Simulation summary

GFN1-xTB (tight binding) run on ordered AlP₀.₇₅As₀.₂₅ (Amm2, No. 38), biaxial ε_∥ = -3.6%, (001) plane finished: lowest optical phonon at the zone centre (negative if imaginary) = 56.04 cm⁻¹